Formula & Case & Functional & Remark & Result \\
\hline
gaseous CoCp(CO)(NMe3) & name: carbonyl(cyclopentadienyl)(trimethylamine)cobalt & G0W0@ωB97X-D3(BJ)//ωB97X-D3(BJ) & not checked against measurements; a ground state's spin is unsure & ionization energy of occupied level 13, counted from the highest, degenerate levels grouped 10.3 eV; ionization energy of occupied level 14, counted from the highest, degenerate levels grouped 10.7 eV; ionization energy of occupied level 15, counted from the highest, degenerate levels grouped 12.4 eV; ionization energy of occupied level 16, counted from the highest, degenerate levels grouped 13.0 eV; ionization energy of occupied level 17, counted from the highest, degenerate levels grouped 13.0 eV; ionization energy of occupied level 18, counted from the highest, degenerate levels grouped 13.3 eV \\
gaseous TaF2Cl2 & name: dichlorodifluorotantalum & G0W0@ωB97X-D3(BJ)//ωB97X-D3(BJ) & not checked against measurements & ionization energy of occupied level 13, counted from the highest, degenerate levels grouped 25.2 eV; ionization energy of occupied level 14, counted from the highest, degenerate levels grouped 36.1 eV; ionization energy of occupied level 15, counted from the highest, degenerate levels grouped 36.9 eV \\
gaseous FeO2 & name: iron dioxide & G0W0@ωB97X-D3(BJ)//ωB97X-D3(BJ) & not checked against measurements; a ground state's spin is unsure & ionization energy of occupied level 13, counted from the highest, degenerate levels grouped 15.6 eV; ionization energy of occupied level 14, counted from the highest, degenerate levels grouped 15.9 eV; ionization energy of occupied level 15, counted from the highest, degenerate levels grouped 28.1 eV; ionization energy of occupied level 16, counted from the highest, degenerate levels grouped 28.9 eV \\
gaseous Ir(SiH3)(CO)3 & name: tricarbonyl(silyl)iridium & G0W0@ωB97X-D3(BJ)//ωB97X-D3(BJ) & not checked against measurements & ionization energy of occupied level 13, counted from the highest, degenerate levels grouped 17.9 eV; ionization energy of occupied level 14, counted from the highest, degenerate levels grouped 19.5 eV; ionization energy of occupied level 15, counted from the highest, degenerate levels grouped 20.2 eV; ionization energy of occupied level 16, counted from the highest, degenerate levels grouped 35.4 eV \\
gaseous MoCl3(OtBu) & name: (tert-butoxo)trichloromolybdenum & G0W0@ωB97X-D3(BJ)//ωB97X-D3(BJ) & not checked against measurements & ionization energy of occupied level 13, counted from the highest, degenerate levels grouped 13.1 eV; ionization energy of occupied level 14, counted from the highest, degenerate levels grouped 13.5 eV; ionization energy of occupied level 15, counted from the highest, degenerate levels grouped 13.8 eV; ionization energy of occupied level 16, counted from the highest, degenerate levels grouped 14.1 eV; ionization energy of occupied level 17, counted from the highest, degenerate levels grouped 14.9 eV; ionization energy of occupied level 18, counted from the highest, degenerate levels grouped 16.3 eV \\
gaseous IrHF2 & name: difluorohydridoiridium & G0W0@ωB97X-D3(BJ)//ωB97X-D3(BJ) & not checked against measurements & ionization energy of occupied level 13, counted from the highest, degenerate levels grouped 17.8 eV; ionization energy of occupied level 14, counted from the highest, degenerate levels grouped 18.2 eV; ionization energy of occupied level 15, counted from the highest, degenerate levels grouped 36.3 eV; ionization energy of occupied level 16, counted from the highest, degenerate levels grouped 37.1 eV \\
gaseous RhCp(PH3) & name: (cyclopentadienyl)(phosphine)rhodium & G0W0@ωB97X-D3(BJ)//ωB97X-D3(BJ) & not checked against measurements; a ground state's spin is unsure & ionization energy of occupied level 13, counted from the highest, degenerate levels grouped 12.9 eV; ionization energy of occupied level 14, counted from the highest, degenerate levels grouped 13.4 eV; ionization energy of occupied level 15, counted from the highest, degenerate levels grouped 13.4 eV; ionization energy of occupied level 16, counted from the highest, degenerate levels grouped 13.6 eV; ionization energy of occupied level 17, counted from the highest, degenerate levels grouped 14.0 eV; ionization energy of occupied level 18, counted from the highest, degenerate levels grouped 14.0 eV \\
gaseous Ir(O2CH) & name: (formato)iridium & G0W0@ωB97X-D3(BJ)//ωB97X-D3(BJ) & not checked against measurements; a ground state's spin is unsure & ionization energy of occupied level 13, counted from the highest, degenerate levels grouped 16.3 eV; ionization energy of occupied level 14, counted from the highest, degenerate levels grouped 17.1 eV; ionization energy of occupied level 15, counted from the highest, degenerate levels grouped 20.3 eV; ionization energy of occupied level 16, counted from the highest, degenerate levels grouped 30.6 eV; ionization energy of occupied level 17, counted from the highest, degenerate levels grouped 33.6 eV \\
gaseous RhH(OAc)2 & name: bis(acetato)hydridorhodium & G0W0@ωB97X-D3(BJ)//ωB97X-D3(BJ) & not checked against measurements & ionization energy of occupied level 13, counted from the highest, degenerate levels grouped 16.8 eV; ionization energy of occupied level 14, counted from the highest, degenerate levels grouped 18.6 eV; ionization energy of occupied level 15, counted from the highest, degenerate levels grouped 24.4 eV; ionization energy of occupied level 16, counted from the highest, degenerate levels grouped 30.3 eV; ionization energy of occupied level 17, counted from the highest, degenerate levels grouped 33.5 eV \\
gaseous CHFBr & name: bromofluoromethyl radical & G0W0@ωB97X-D3(BJ)//ωB97X-D3(BJ) & not checked against measurements & ionization energy of occupied level 13, counted from the highest, degenerate levels grouped 38.9 eV \\
gaseous Zr(tBu)(OMe)3 & name: (tert-butyl)trimethoxozirconium & G0W0@ωB97X-D3(BJ)//ωB97X-D3(BJ) & not checked against measurements & ionization energy of occupied level 13, counted from the highest, degenerate levels grouped 15.4 eV; ionization energy of occupied level 14, counted from the highest, degenerate levels grouped 17.3 eV; ionization energy of occupied level 15, counted from the highest, degenerate levels grouped 21.7 eV; ionization energy of occupied level 16, counted from the highest, degenerate levels grouped 21.8 eV; ionization energy of occupied level 17, counted from the highest, degenerate levels grouped 24.4 eV; ionization energy of occupied level 18, counted from the highest, degenerate levels grouped 29.8 eV \\
gaseous B(SiMe3)Cl2 & name: dichloro(trimethylsilyl)borane & G0W0@ωB97X-D3(BJ)//ωB97X-D3(BJ) & not checked against measurements & ionization energy of occupied level 13, counted from the highest, degenerate levels grouped 22.2 eV; ionization energy of occupied level 14, counted from the highest, degenerate levels grouped 23.1 eV; ionization energy of occupied level 15, counted from the highest, degenerate levels grouped 25.3 eV; ionization energy of occupied level 16, counted from the highest, degenerate levels grouped 26.2 eV \\